Q: What does r²SCAN+rVV10 give for a freestanding sheet of Ge4SSe3 in Cmc21 (thickness 1 layer) (remark: doubtful: it relaxed to a cell whose proportions differ from the given one's by over 8%)?
A: The valence band maximum below the vacuum level is 5.03 eV.